First-principles data

HSEsol predicts that Sc₂ZnAg (space group Fm3̄m, #225) has a calculated E_gap of 0.00 eV.
PBEsol predicts that NbTi₂RuN₄ (space group P3m1, #156) has a calculated E_gap of 0.00 eV.
HSE06 predicts that LaAu₂ZnSn (space group F222, #22) has a calculated E_gap of 0.00 eV.
DD-PBE0 predicts that LaAuS₂ (space group C2/m, #12) has a calculated E_gap of 2.68 eV.
HSE06 predicts that Si5Ge3Sn2 (space group R3m) (at 1 GPa) (remark: doubtful) has a calculated E_gap of 0.26 eV.
HSE06 gives Ca3W2As6 (space group I4/mmm) a calculated E_gap of 0.00 eV.
HSE06 predicts that ScIn₂N₃ (space group P3̄m1, #164) (under biaxial strain of -2.25% in the (0001) plane) has a calculated E_gap of 2.32 eV.
SOGGA11-X gives KNa₂YCl₆ (space group R3, #146) a calculated E_gap of 8.49 eV.
AM05 gives B4P2BiSb (space group P-4m2) (remark: doubtful: the gap is so narrow that the bands may be crossed or inverted) a calculated E_gap of 0.10 eV.
PBEsol predicts that FrCs₃Br₄ (space group Cmmm, #65) (under biaxial strain of -0.75% in the (010) plane) has a calculated E_gap of 4.18 eV.
HISS gives NbTaV (space group Imma) a calculated E_gap of 0.00 eV.
r²SCAN gives Sc2GeSe (space group R-3m) (+2.25% shear strain between [0001] and [1-100]) a calculated E_gap of 0.00 eV.
DD-RSH-CAM gives wurtzite BeO (space group P6₃mc, #186) ([112̄0], [0001] shear strain component = +1.8%) a calculated E_gap of 11.67 eV. As measured, unstrained BeO (P63mc) has a band gap of 10.6 eV.
r²SCAN+D3(BJ) gives Sb₂S₃ (space group P1̄, #2) a calculated E_gap of 2.00 eV. When Sb2S3 (antimonite, Pnma) is measured, the band gap is 1.7 eV.
WC predicts that KAgCdSeS (space group P1̄, #2) (remark: doubtful: it relaxed to a cell whose proportions differ from the given one's by over 8%) has a calculated E_gap of 1.74 eV.
HSE06 predicts that MgSe (space group F4̄3m, #216) (at the lattice parameters of MgPo) has a calculated E_gap of 2.23 eV. Experiment gives unstrained MgSe (zincblende, F-43m) a band gap of 4.0 eV.
HSE06 predicts that Ga₅N₂Sb₃ (space group R3m, #160) has a calculated E_gap of 0.00 eV.
r²SCAN+SOC gives YZrSb (space group P4/nmm) a calculated E_gap of 0.00 eV.
HSE06 predicts that W₂CuCS₂ (space group P3m1, #156) has a calculated E_gap of 0.00 eV.
HSE06 predicts that Li2V2Se5S (space group P1) has a calculated E_gap of 1.48 eV.
HSE06 predicts that Ta₃C₂ (space group R3̄m, #166) has a calculated E_gap of 0.00 eV.
HSE06 gives Mg₂CdZnS₄ (space group P4̄2m, #111) a calculated E_gap of 3.46 eV.
LDA gives Sn4TiS4Se6 (space group P3m1) (+1.5% biaxial strain in the (0001) plane) (remark: doubtful: the gap is so narrow that the bands may be crossed or inverted) a calculated E_gap of 0.04 eV.
HSE06 predicts that BeZnHgTe₃ (space group Cc, #9) has a calculated E_gap of 1.91 eV.